When Hf2ZrGeO8 (Pmm2) is calculated with MACE-MPA-0 (machine-learned potential), the cell volume per atom is 19.9 A^3/atom.